Computed values

CuLiMgSSiTe$_3$ (P1) by BEEF-vdW (remark: doubtful) -> effective mass of electrons 0.22 mₑ
BaNb$_2$O$_8$Sn (C2/m) by r²SCAN (remark: doubtful) -> effective mass of electrons 2.05 mₑ
SrTe$_3$ (P$\bar{4}$2$_1$m) by HISS -> effective mass of electrons 0.22 mₑ
AlPSe$_3$ (R3), sheet, thickness of 2 layers by HSE06+D3(BJ) (remark: doubtful) -> effective mass of electrons 0.22 mₑ